[SCAN+rVV10] TiTaMo₃ in Fmm2, orthorhombic: density of states within about 0.4 eV of the Fermi energy = 0.848 states/eV per atom
[BEEF-vdW] Ta₃CN₂ in Ima2, orthorhombic: density of states within about 0.4 eV of the Fermi energy = 0.233 states/eV per atom